Computed values

AlPt5 (No. 65) / EAM (force field) / shear modulus (Hill average) 61.04 GPa / Young's modulus (Hill average) 169.6 GPa / Poisson's ratio (Hill average) 0.389 / longitudinal speed of sound in a polycrystal 4.272 km/s / transverse speed of sound in a polycrystal 1.818 km/s / elastic Debye temperature 248.0 K
ZnPo (F-43m) / r2SCAN / shear modulus (Hill average) 19.76 GPa / Young's modulus (Hill average) 51.29 GPa / elastic constant C11 59.22 GPa / elastic constant C12 33.75 GPa / elastic constant C44 26.53 GPa / Poisson's ratio (Hill average) 0.298
Ag4MgCaSi2S8 (No. 38) / PET-OMat-S (machine-learned potential) / shear modulus (Hill average) 15.60 GPa / Young's modulus (Hill average) 42.68 GPa / Poisson's ratio (Hill average) 0.368 / longitudinal speed of sound in a polycrystal 4.510 km/s / transverse speed of sound in a polycrystal 2.063 km/s / elastic Debye temperature 243.8 K
Cs2TlAlCl6 (P4/mmm) / PET-OMAD-S (machine-learned potential) / shear modulus (Hill average) 8.94 GPa / Young's modulus (Hill average) 23.30 GPa / elastic constant C11 42.71 GPa / elastic constant C12 10.56 GPa / elastic constant C13 7.07 GPa / elastic constant C33 42.53 GPa
NiCu5Sn2 (Pmm2) / SevenNet-l3i5 (machine-learned potential) / shear modulus (Hill average) 26.41 GPa / Young's modulus (Hill average) 73.67 GPa / Poisson's ratio (Hill average) 0.395 / longitudinal speed of sound in a polycrystal 4.108 km/s / transverse speed of sound in a polycrystal 1.711 km/s / elastic Debye temperature 238.4 K
BiLiO3 (No. 161) / MACE-MPA-0 (machine-learned potential) / shear modulus (Hill average) 50.31 GPa / Young's modulus (Hill average) 124.9 GPa / elastic constant C11 143.3 GPa / elastic constant C12 41.22 GPa / elastic constant C13 50.01 GPa / elastic constant C33 155.3 GPa
BiPb4SbBr2 (No. 2) / SevenNet-l3i5 (machine-learned potential) / shear modulus (Hill average) 6.79 GPa / Young's modulus (Hill average) 18.80 GPa / highest zone-centre vibration of the computed cell 98.14 cm⁻¹ / energy relative to the P2/m order 44.34 meV/atom / Poisson's ratio (Hill average) 0.385 / longitudinal speed of sound in a polycrystal 2.148 km/s
Ru3MnV2 (No. 123) / PET-OMat-S (machine-learned potential) (remark: not the ground state) / shear modulus (Hill average) 84.21 GPa / Young's modulus (Hill average) 221.0 GPa / elastic constant C11 311.0 GPa / elastic constant C12 179.2 GPa / elastic constant C13 143.3 GPa / elastic constant C33 239.8 GPa